PBEsol at r²SCAN's lattice gives B on Mg's site next to B on Mg's site in MgO in Fm-3m (charge -1, C2v symmetry, local vibrational mode: the 3rd highest of 5, shared by the defect's B and B) (remark: its lab check passed, but had no case like this) a harmonic frequency of 926 cm-1.
r²SCAN-D4//ωB97X-D3(BJ) predicts that the reactant complex of the gas-phase protolysis Nb((CH3)3CN)(N(CH3)2)3 + CH3OH → Nb((CH3)3CN)(N(CH3)2)2(CH3O) + HN(CH3)2 (multiplicity = 1) (remark: not checked against measurements) has a ΔH(298 K) relative to separated reactants of -30.4 kJ/mol.
r²SCAN+rVV10 predicts that Mg substituting for Al at the coincidence interface of Al-terminated θ-CuAl2(001) with two sheets of graphene (solute coverage of one atom per 1.08 nm², surface unit cells matched 3:20, relative rotation 15°, 3.5% and -0.4% strain on graphene) (remark: the same calculation in r2SCAN missed its lab check; an idealized interface, with no sites tried inside the graphene) has a strengthening/embrittling energy per solute atom in the Rice-Wang model (solute on the cleaved graphene face, embrittling when negative) of 2.76 eV and a ΔW_sep per area, solute on the graphene fracture surface of 0.41 J m⁻².
RPBE//rev-vdW-DF2 gives Al(CH3CH(CH2)CH3)3 adsorbed on Al/Ni-terminated NiAl(110) precovered with 3.0 (EtCp) per nm² (surface cell area 1.64 nm²) (remark: the same calculation in rev-vdW-DF2 missed its lab check on clean surfaces) a ΔE_ads (negative for stable adsorption) of 0.68 eV.